Calculated properties

r2SCAN run on monoclinic CsGa(SeO3)2 (space group C2/m) finished: ΔE_f = -1.40 eV/atom
r2SCAN run on monoclinic LiVTe2 (space group C2/m) finished: ΔE_f = -0.79 eV/atom
r2SCAN run on Li2BaNb2O7 (space group C2/m) finished: ΔE_f = -2.90 eV/atom
r2SCAN run on hexagonal BaMgCu2 (space group P6_3/mmc) finished: ΔE_f = -0.03 eV/atom